First-principles data

Q: What does TASK give for interstitial H near the interface of amorphous Al2O3 on SnO(001) (0.4 Å inside a-Al2O3 from interface 1, coordinated by 1 O (q = +1) or 1 Sn (q = -1)) (remark: one site in one model; shallow levels aren't counted; its depth differs with its charge)?
A: The stable charge with the Fermi level at the VBM of SnO is 1 e and the stable charge with the Fermi level at the CBM of SnO is -1 e.